compound; symmetry; method; result
Sr2Zn2O(BO3)2; P312; r2SCAN+rVV10; "D_calc 4.22 g cm⁻³; atomization energy per atom 5.63 eV per atom"
CrNiRh; C2/c; r²SCAN; formation energy from the elements 0.0 eV per atom